Sn31MoSe32 in Cm
functional: r2SCAN+rVV10
ρ_calc: 6.09 g/cc
energy above the lowest-energy combination of other phases: 42 meV/atom
cohesive energy: 3.57 eV per atom
density of states at the Fermi level: 0.00 per eV per atom

O5 Si1 Sr1 Ti1 in P21/c, No. 14
functional: HSE06
volume per atom: 12.2 Å^3/atom

AlB2-type gadolinium diboride
functional: r²SCAN
B0: 150 GPa

(001) C1 N1 Y1 Zr1 surface in P4/mmm, No. 123
functional: r²SCAN
surface energy γ: 1.21 J/m2

In31 N1 O31 Tc1 in Cm, No. 8
functional: r²SCAN
remark: the magnetic order is undecided
maximum magnetic moment on an individual atom: 1.54 μ_B
saturation magnetization: 0.03 T
magnetic energy difference ΔE = E_other − EFM (lowest-energy other order): -1 meV per magnetic atom

Rb4 S21 Sc15 in Cm, No. 8
functional: r²SCAN
G-modulus: 24 GPa
modulus of elasticity in tension: 62 GPa

Al1 Fe3 Mn1 in P21/c, No. 14
functional: r²SCAN
B0: 123 GPa

Be1 Ge1 Li2 S4 in I-4, No. 82
functional: r²SCAN
volume per atom: 18.4 Å^3/atom

(2-1-12) C8 Nb3 Sc6 surface in P-31m, No. 162
functional: r²SCAN
work function: 3.88 eV

La2Ru3Ge5 in Ibam, (101) surface
functional: r²SCAN
surface energy γ: 1.19 J/m2

Cs1 H3 S1 Se1 in Cm, No. 8
functional: HSE06
volume per atom: 27.5 Å^3/atom

In6 Ir1 Li5 Pt4 in F-43m, No. 216
functional: r2SCAN+rVV10
volume per atom: 16.5 Å^3/atom

Cd2 Se8 Si3 in P-4, No. 81
functional: HSE06
computed energy band gap: 2.80 eV

Co2Ir in P-3m1
functional: r²SCAN
maximum magnetic moment on an individual atom: 2.05 μ_B
saturation magnetization: 0.00 T
spin polarization ratio at the Fermi energy (absolute value): 0.00 %
magnetic energy difference ΔE = E_other − EFM (lowest-energy other order): -13 meV per magnetic atom

Mg1 Ni1 O3 in C2/m, No. 12
functional: HSE06
computed lowest direct bandgap: 3.15 eV

Ce6 N8 Ta1 in Fm-3m, No. 225
functional: r²SCAN
G-modulus: 70 GPa
modulus of elasticity in tension: 177 GPa